DFT results

nickel monoaluminide (Pm-3m, No. 221) ((110) biaxial tension, equal in-plane strains, zero out-of-plane normal stress) was studied in r2SCAN (remark: not checked against measurements), where its theoretical biaxial strength at the first true-stress peak equals 20.6 GPa, its biaxial engineering strain at peak stress equals 12 % and its σ_ideal/M_biaxial equals 0.057.
Within PBEsol, alumina (R-3c, No. 167) (corundum structure, equibiaxial tensile strain in the (10-10) plane, out-of-plane stress relaxed) (remark: not checked against measurements; in r2SCAN an instability sets in before the peak) is found to have a theoretical biaxial strength at the first true-stress peak of 33.4 GPa and a biaxial engineering strain at peak stress of 10.5 %.